rhombohedral Al3PtPd3Si [#146] was studied in r2SCAN, where its net spin moment equals 0.0 Bohr magnetons per atom.